Simulation summary

AlBP2 (space group P3m1) by DFT (PBEsol) => calculated smallest direct gap 1.228 eV
strontium fluoride (SrF2) (space group Fm-3m, no. 225), at the lattice parameters of HgF2 by HSE06@PBE => calculated smallest direct gap 9.877 eV